As measured, InN (wurtzite, P63mc) has a bulk modulus of 140 GPa (300 K, adiabatic, derived from measured elastic constants). When indium nitride (InN) (space group R3m) is calculated with r2SCAN, the bulk modulus B0 is 140 GPa.
When Rb2Ce2S5 (space group Cmce) is calculated with r2SCAN+rVV10, the average volume per atom is 26.3 Å3/atom.
When TmMg7Pd8Sn8 (space group F-43m) is calculated with PBEsol, the Hubbard-I f-to-conduction-band excitation energy is 4.8 eV.
We ran r2SCAN on ReFe3Si4 (space group Im-3m) and found that its rigidity modulus is 120 GPa and its Young's modulus of elasticity is 314 GPa.